Calculated properties

1. AlN(0001) with 3/4 ML of F (1 ML = one per top-layer Al atom), surface Al atom (bonded to 3 N, and to N of the adsorbate; 1.6 Å below the adsorbate-free surface's top heavy atom) beside intact adsorbed SiMe3(NMe2), adsorbate coverage of 1.00 per nm²: PBEsol ΔSCF on r2SCAN+rVV10 geometries (remark: its lab check passed, but had no case like this; the slab has an unscreened polarization field; the slab's own field lowers the top's lines by roughly 0.55 eV against the substrate's; its calibration, in a metal, may not carry over; a bond of the surface opens) E_B(Al 2p3/2) (adsorbate-free surface E_vac = 0, calibrated to one experimental line) 80.23 eV
2. bare Al(111) surface, surface Al atom (bonded to 6 Al, and to 2 O of the adsorbate; 0.4 Å above the adsorbate-free surface's top heavy atom) beside reacted H2O2 (split into H2O (on Al) and O (on Al)), adsorbate coverage of 0.91 per nm²: PBEsol ΔSCF on r2SCAN+rVV10 geometries (remark: its lab check passed, but had no case like this; other products may be lower) BE(Al 2p3/2) relative to the Fermi edge with single-line experimental calibration 73.61 eV, Al 2p3/2 binding energy shift relative to the substrate peak 0.97 eV
3. pristine surface of amorphous Al2O3, surface Al atom (bonded to 3 O, and to Br of the adsorbate; 0.1 Å below the adsorbate-free surface's top heavy atom) beside reacted HBr (split into Br (on Al) and H (on O)), adsorbate coverage of 0.90 per nm²: r2SCAN ΔSCF on r2SCAN+rVV10 geometries (remark: its lab check passed, but had no case like this; one small patch, and a learned potential made the glass; its calibration, in a metal, may not carry over; other products may be lower) E_B(Al 2p3/2) (adsorbate-free surface E_vac = 0, calibrated to one experimental line) 79.91 eV